We ran MS2 on Ag2MnSn (space group Fm-3m, #225) (constrained to the MnPd2Sn lattice) and found that its electronic density of states near the Fermi level (within about 0.2 eV) is 0.269 states/eV per atom, its mean carrier speed at the Fermi energy is 8.611 10⁵ m/s, its spin polarization near the Fermi level is -25.94 % and its highest spin moment of any atom is 3.847 μ_B.
When Cr5Rh (space group P4/mmm, #123) is calculated with rMS-RPBEl (remark: doubtful), the electronic density of states near the Fermi level (within about 0.2 eV) is 0.634 states/eV per atom, the spin polarization near the Fermi level is 63.89 % and the highest spin moment of any atom is 2.362 μ_B.
When Ti2NbAl5 (space group I4/mmm) (+6.75% shear strain between [100] and [001]) is calculated with PBEsol, the electronic density of states near the Fermi level (within about 0.2 eV) is 0.637 states/eV per atom, the E_strain is 24.92 meV/atom and the shearing stress is 7.500 GPa.
We ran PBEsol on TiCo2IrSi5 (space group P3m1) (-0.5% biaxial strain in the (0001) plane) and found that its electronic density of states near the Fermi level (within about 0.2 eV) is 0.550 states/eV per atom, its E_strain is 0.664 meV/atom and its mean in-plane normal stress in the tension-positive convention is -1.072 GPa.
When Co2Ni4PdRu (space group P-4m2, #115) is calculated with PBEsol, the electronic density of states near the Fermi level (within about 0.2 eV) is 1.539 states/eV per atom, the spin polarization near the Fermi level is -25.36 %, the highest spin moment of any atom is 1.408 μ_B, the magnetocrystalline anisotropy energy (positive for an easy axis) is -0.058 meV/atom, the magneto-crystalline anisotropy energy (MAE) per volume (positive values favour an easy axis) is -0.827 MJ/m³ and the local orbital moment on the most magnetic species is 0.067 μ_B.
We ran WC on TiPd2 (space group I4/mmm) (+1.5% uniaxial strain along [100]) and found that its electronic density of states near the Fermi level (within about 0.2 eV) is 0.664 states/eV per atom and its mean carrier speed at the Fermi energy is 3.362 10⁵ m/s.
We ran HSE06 on Cd2Sb2Zn (space group P3m1, #156) (constrained to the Mg2ZnSb2 lattice) and found that its electronic density of states near the Fermi level (within about 0.2 eV) is 0.232 states/eV per atom.
When BGaZr2 (space group R-3m, #166) (ε_biax = +1% in the (11-20) plane) is calculated with optB88-vdW, the electronic density of states near the Fermi level (within about 0.2 eV) is 0.524 states/eV per atom and the mean carrier speed at the Fermi energy is 4.195 10⁵ m/s.